Calculated properties

* Hf3RuCu2 (P4/mmm), (110) surface, 9.1 Å film: DFT-r2SCAN work function Φ 4.2 eV
* AuBi, (001) film, t ≈ 12 Å, outermost Au atoms replaced with Cu: HSE12s+SOC work function Φ 4.3 eV
* TiMoAl2 (Imm2), (010) surface plane, t_film = 12.6 Å: mBEEF work function Φ 4.4 eV
* ZrV3C4 (R-3m), (11-20) surface plane, t_film = 7.5 Å: DFT-PBEsol work function Φ 3.9 eV
* IrZn8, (100) film, ~8 Å slab cut parallel to {110} of the cubic parent structure, with Hg occupying the outermost Zn sites: optPBE-vdW work function Φ 4.5 eV
* U2Ni3Al (P6_3/mmc), (10-10) surface plane, t_film = 4.5 Å: DFT-PBEsol work function Φ 3.5 eV
* Sc5NO5 (C2/m), (100) surface plane, t_film = 9.4 Å: DFT-r2SCAN work function Φ 2.5 eV
* Ru2CoCuAl4 (P4mm), (110) surface plane, t_film = 6.3 Å: DFT-PBEsol work function Φ 4.8 eV
* Pt8In (I4/mmm), (100) surface plane, t_film = 16.8 Å: DFT-PBEsol work function Φ 5.3 eV
* CaMn4Ge6 (I-42m), (001) surface plane, t_film = 8.7 Å: DFT-r2SCAN (remark: doubtful) work function Φ 4.8 eV
* Rh3Zn2Sb (P-3m1), (11-20) surface plane, t_film = 4.3 Å: DFT-HSE06 work function Φ 4.6 eV
* Cu3Sn (Pm-3m), (111) surface plane, t_film = 11.0 Å: DFT-HSE06 work function Φ 4.5 eV
* Ir3Cu2 (R-3m), (0001) surface, 10.7 Å film: DFT-PBEsol work function Φ 5.8 eV
* Ta3W2Mo3 (Immm), (010) surface plane, t_film = 9.0 Å: r2SCAN+SOC work function Φ 4.7 eV
* SrAgZn2In (Imm2), (100) surface plane, t_film = 6.5 Å: r2SCAN+SOC work function Φ 3.4 eV
* Ta8Pt (Fmmm), (001) surface plane, t_film = 20.5 Å: DFT-PBEsol work function Φ 4.8 eV
* Sc2SbTe (R3m), (11-20) surface plane, t_film = 4.0 Å: DFT-PBEsol work function Φ 4.1 eV
* CaY2Au2CuIn3 (Amm2), (110) surface plane, t_film = 3.6 Å: DFT-r2SCAN work function Φ 3.2 eV
* YPtPdIn (F-43m), (110) surface plane, t_film = 11.8 Å: r2SCAN+SOC work function Φ 3.6 eV
* orthorhombic chromium monoboride, (100) surface plane, t_film = 8.7 Å: optB86b-vdW work function Φ 4.8 eV [measured: CrB (Cmcm): work function 3.03 eV (298 K)]
* NbW2Mo (Immm), (010) surface plane, t_film = 6.7 Å: DFT-HSE06 work function Φ 4.8 eV
* Ru4Ir5 (I4/mmm), (110) surface plane, t_film = 11.4 Å: DFT-r2SCAN work function Φ 5.3 eV
* Hg3Se2Te (Cc), (010) surface plane, t_film = 20.0 Å: DFT-PBEsol work function Φ 5.0 eV
* La3RuIn, (10-10) film, ≈13-Å-thick layer, indices in the ordered crystal's lattice basis: SOGGA work function Φ 2.9 eV